| formula | symmetry | case | method | remark | result |
|---|---|---|---|---|---|
| AlAs | F-43m | under a constant hydrostatic pressure of 4 GPa, in tension along [100], other stresses relaxed, stress and strain counted from the hydrostatic state | DFT (r2SCAN) | - | relative change in volume ΔV/V0 under 15% tensile strain 5.6 %; relative change in volume ΔV/V0 under 17.5% tensile strain 6.9 %; relative change in volume ΔV/V0 under 20% tensile strain 8.3 %; relative change in volume ΔV/V0 under 22.5% tensile strain 9.7 %; relative change in volume ΔV/V0 under 25% tensile strain 11.3 % |
| free-standing (110) slab of tetragonal (P42/nmc) ZrO2 with 6 cation layers | - | H2O adsorbed on both surfaces at 4 per 26 Å² each, indexed to lattice parameters 3.6, 3.6 and 5.2 Å | r²SCAN+rVV10 | not checked against measurements; the bare film is only metastable; some molecules are loosely bound and turn easily; sensitive to the arrangement of H | ionisation potential shift relative to the clean slab (measured from the bulk valence band maximum, averaged over the two faces) -1.38 eV |
| layered hexagonal (held flat) AlN with Sb on 4.17% of the cation sites | - | stress-free, one quasi-random Al46Sb2N48 cell | r²SCAN+rVV10 | - | average Bader charge per Al atom 2.52 e; average Bader charge per Sb atom 1.62 e; average Bader charge per N atom -2.49 e |
| bare TiN(100) | - | surface Ti atom (bonded to 5 N and H; 0.1 Å below the adsorbate-free surface's top heavy atom) beside the adsorbed product of the step Si2H6 → SiH3* + SiH3*, coverage 0.86 per nm² | r²SCAN+rVV10 | the product may have lower forms | minimum bond distance r_min(Ti–N) 2.01 Å; longest Ti–N bond length 2.26 Å; d(Ti–H) 2.12 Å |
| reaction Ru(cymene)(tmm)* → Ru(cyclo[C(CH(CH3)2)CHCHC(CH2)CHCH])(tmm)* + H* on Ru(0001) precovered with 7.5 O per nm² | - | 1.59 nm² cell, cymene: p-cymene, tmm: trimethylenemethane | harmonic transition-state theory on r²SCAN+rVV10//rev-vdW-DF2 | the same calculation in rev-vdW-DF2 missed its lab check on clean surfaces' barriers; the barrier may be too high, as the path starts above the reactants' lowest state; may be too fast, as any rise to the separated fragments isn't counted | 200 °C forward rate constant, log10(k/s⁻¹) 6.2; 300 °C forward rate constant, log10(k/s⁻¹) 7.2; 400 °C forward rate constant, log10(k/s⁻¹) 7.9 |
| 3-atom Cu cluster supported on α-cristobalite SiO2(101) with a single-silanol density of 4.9 nm⁻² | - | putative global minimum, unreacted with the surface | r²SCAN+rVV10 | this method missed its lab check; may include a change of the surface itself; the intact adatom is only metastable | Eb/n relative to isolated adatoms (positive = attractive) 1.16 eV; energy to remove one atom from the cluster as an isolated adatom 1.32 eV |
| wurtzite gallium nitride | P63mc | B_Ga–F_i pair, charge 0, spin 1/2, about Cs symmetry, nucleus: N with 4 Ga at 1.90 to 1.96 Å, 2.63 Å from the atom with the most spin, mean of 2 alike | hybrid DFT (HSE06) | - | isotropic part of the nitrogen-14 hyperfine tensor 7.40 MHz; nitrogen-14 anisotropic hyperfine parameter (A∥ − a)/2 1.78 MHz; ¹⁴N quadrupole coupling constant e²qQ/h -0.78 MHz; ηQ 0.11; Voronoi spin population of the atom 0.029 electrons; site-projected net spin of s character (PAW sphere) 0.003 electrons |
| Si3N4 (amorphous, surface NH2: 4.3 nm⁻², surface NH: 4.3 nm⁻²) | - | etch step (*N)2(*NH)Si(NH2) + HF(g) + HF(g) → (*N)2SiF(NH2)···*NH2 + HF(g) (HF adding across the Si-N back bond (to *NH), with a second HF as the proton's relay), Si with initial-state bonds to N at 1.71, 1.71, 1.81 and 1.85 Å, in a 1.16 nm² cell | HSE06-D3(BJ)//r²SCAN+rVV10 | r2SCAN+rVV10 missed its lab check on barriers; a higher saddle may lie on the way; its edge-sharing tetrahedra may be unusually reactive; one patch of a glass that a learned potential made; one site of one small amorphous model; other bonds change too; the saddle covers only a later part of the step; the surface is metastable, as it has a lower form | E(TS) − E(separated reactants) -0.56 eV |
| 4H-SiC(0001):OH, with a 1:1 ratio of OH to top-layer Si atoms | - | ordered monolayer of the aminosilane C16H34F3NSi (O-H* + R-SiMe2(NMe2) → O-SiMe2R* + HNMe2, R = 12,12,12-trifluorododecyl), Γ = 2.04 molecules nm⁻², 1/cell | BEEF-vdW on rev-vdW-DF2 geometries | this kind of calculation missed its lab check; on the hexagonally stacked one of this polytype's two terraces; such changes were mostly too negative; the uncoated slab has two close forms, which differ in work function; the reference surface relaxed to a lower form | coating-induced work function change Δφ from the vacuum level shift under flat-band conditions 0.67 eV |
| ScAl | Pm-3m | Li_Al | optB86b-vdW on r²SCAN geometries | not checked against measurements | dissolution energy of Li with elemental bulk Li and Al as reference states 0.54 eV |
| the reaction H2* → 2 H* on Al/Sc-terminated Al3Sc(111) precovered with 4.3 N(CH3)2 per nm² | - | 1.16 nm² cell | rev-vdW-DF2 | not checked against measurements | ΔE_rxn (species adsorbed separately) -0.28 eV |
| amorphous Ga2O3 | - | O atom (neighbours Ga at 1.84 Å (which has 4 O), Ga at 1.89 Å (4 O), Ga at 1.93 Å (4 O)), defect-free, quenched sample 7, 1 eV broadening, energy scale calibrated to ZnO's measured peak | r²SCAN with half a core hole | not checked against measurements; a learned potential made the glass | O K-edge absorption cross section at the 1st of 3 peaks 0.87 Mb; σ_peak (O K-edge, 2nd of 3 peaks) 1.33 Mb; O K-edge XANES peak cross-section (peak 3 of 3) 0.54 Mb |
| MoC (molybdenum monocarbide) | P-6m2 | Zr_Mo | optB86b-vdW on r²SCAN geometries | not checked against measurements | dissolution energy of Zr with elemental bulk Zr and Mo as reference states 0.75 eV |
| oxidation of the Ge–Si bond in GeH(SiH3)(OH)-SiH3 (a cluster model of SiGe) by aqueous H2O2 in the presence of HF | - | 3 additional explicit water molecules, 1 M preassociated etchant, stepwise oxidation | ωB97M-V/SMD//B3LYP-D4 | this method missed its lab check; ωB97M-V's barriers for Ge and SiGe are far above those from measured etch rates | contribution of the gas-phase electronic energy to Δ‡G at T = 25 °C 12.4 kJ mol⁻¹; continuum solvation contribution to the Gibbs energy of activation at 25 °C 16.7 kJ mol⁻¹; ZPE contribution to ΔG‡ at 25 °C 0.8 kJ mol⁻¹; thermal enthalpy contribution to the Gibbs free energy of activation at 25 °C 4.9 kJ mol⁻¹; -TΔS term in the Gibbs free energy barrier at 25 °C 41.6 kJ mol⁻¹ |
| bare m-HfO2(001) surface | - | F atom (bonded to 2 Hf of the surface) of reacted F2 (split into 2 × F (on Hf)), 0.95 nm⁻² coverage | HSE06 ΔSCF on r²SCAN+rVV10 geometries | not checked against measurements; the surface is metastable, as it has a lower form; other products may be lower | F 1s binding energy shift relative to F bonded to F in gas-phase F2 -5.71 eV |
| c-silicon | - | Pt_Si–S_Si pair, charge -2, atom: S with 2 Si at 2.10 to 2.11 Å, part of the defect | r²SCAN ΔSCF | such values missed their lab check, which had only other elements; one k-point can split like atoms by about 0.3 eV; less sure, as charge may have moved towards the hole | S 2p core-level shift with respect to S_Si in the 0 charge state -1.83 eV; S 2p XPS shift due to final-state effects (referenced to sulfur substituting for silicon in the 0 charge state) 0.41 eV |
| surface reaction MoBr4(ads) + Si(ads) → MoBr3(ads) + SiBr(ads) on Mo(110) bearing 10.7 preadsorbed Si per nm² | - | slab cell with a surface area of 1.12 nm² | r²SCAN+rVV10//rev-vdW-DF2 | the same calculation in rev-vdW-DF2 missed its lab check on clean surfaces' barriers; an adsorbed state may be short-lived | activation energy relative to the separately adsorbed reactants 0.33 eV |
| non-crystalline Hf2Si2O5N2 | - | reaction Si-N + H2 → Si-H + H-N of one molecule with one Si-N bond, saddle point for a typical Si–N bond (1.69 Å), Si coordinated by 2 O and 2 N, leaving N coordinated by 3 Si, angles to the bond 120° and 151° | r²SCAN+rVV10 | a learned potential made the glass; other bonds change too; the attacked bond doesn't fully break | imaginary frequency ν‡ with the rest of the glass network frozen 1235 cm⁻¹; Si(attacked)–N(leaving) distance 1.79 Å; interatomic distance from the attacked Si center to the attacking H of the reacting molecule 1.67 Å; distance between the molecule's attacking and transferred hydrogen atoms 1.15 Å; N···H distance (leaving atom to transferred atom) 1.21 Å |
| gas-phase dissociative ionization e⁻ + RhCp(CO)(thf) → RhCp(thf)⁺ + CO + 2 e⁻ | - | thf: tetrahydrofuran | B2GP-PLYP-D3(BJ)//ωB97X-D3(BJ) | not checked against measurements | thermodynamic threshold (T = 0 K) 7.91 eV |
| CHCHC adsorbed on Al/Cu-terminated η2-CuAl(001) (axes b < c < a) | - | - | rev-vdW-DF2 | this method missed its lab check | E_f (vs. CH4(g), H2(g)) 4.45 eV |
| the gas-phase reaction MoH2Cp2 + HOSiH2OSiH2OH → MoH(OSiH2OSiH2OH)Cp2 + H2 | - | path: direct proton transfer from the second OH; second reactant: a molecular model of a pair of neighbouring silanols; surface modeled: silica | transition-state theory with Eckart tunneling on PW6B95-D3(BJ)//ωB97X-D3(BJ) | not checked against measurements | common logarithm of the high-pressure limiting rate coefficient in cm³ molecule⁻¹ s⁻¹ at 100 °C -36.7; common logarithm of the high-pressure limiting rate coefficient in cm³ molecule⁻¹ s⁻¹ at 200 °C -32.4; common logarithm of the high-pressure limiting rate coefficient in cm³ molecule⁻¹ s⁻¹ at 300 °C -29.6; common logarithm of the high-pressure limiting rate coefficient in cm³ molecule⁻¹ s⁻¹ at 400 °C -27.5 |
| an antiparallel bilayer of SnS2 sliding from AbC AcB to AbC BaC stacking | - | under a vertical pressure of 4 GPa, sites lettered from the bottom, anions in capitals | rev-vdW-DF2 | not checked against measurements; this method probably binds layers somewhat too strongly | interlayer slip barrier 58.20 meV per unit cell; interlayer slip barrier per unit interface area 4.973 meV/Å^2 |
| zb-ZnS(110), bare | - | etch step CH3F(g) → CH3 (on 1 S) + F (on 1 Zn) (CH3F breaking its C-F bond), 1.22 nm² slab cell | r²SCAN+rVV10 | - | Bader charge of the reacting Zn atom at the transition state 1.08 e; Bader charge of the reacting S atom at the transition state -0.82 e; Bader charge of the reacting C atom at the transition state 0.14 e; Bader charge of the reacting F atom at the transition state -0.68 e |
| amorphous gallium zinc oxide with an atomic Ga:Zn ratio of 1:2 | - | O atom (bonded to 1 Ga and 2 Zn; 3.73 Å from the defect) at an O vacancy (charge +2; the missing O was bonded to 1 Ga and 2 Zn; nearest metals Ga at 1.9 Å, Zn at 2.6 Å, Zn at 3.0 Å, Ga at 3.0 Å and Zn at 3.6 Å) | DFT (r2SCAN) | such values missed their lab check; a learned potential made the glass | oxygen-17 quadrupolar coupling C_Q 5.18 MHz; asymmetry parameter η of the electric field gradient tensor 0.80 |